[r2SCAN meta-GGA] CaV4O11 [Cmcm]: electronic contribution to the dielectric constant from r2SCAN = 3.87
[r2SCAN meta-GGA] KTlSe [P3m1]: electronic contribution to the dielectric constant from r2SCAN = 5.61